First-principles data

Calculations on an O atom (neighbours Ga at 1.87 Å (which has 4 O), Zn at 1.96 Å (4 O), In at 2.04 Å (5 O)) in amorphous InGaZnO4 of low density (5.24 g/cm³) (defect-free, quenched sample 3) with LAK ΔSCF on r2SCAN geometries (remark: not checked against measurements; a learned potential made the glass) yield an O 1s chemical shift in binding energy, referenced to the average of all O sites in the defect-free film of 0.01 eV.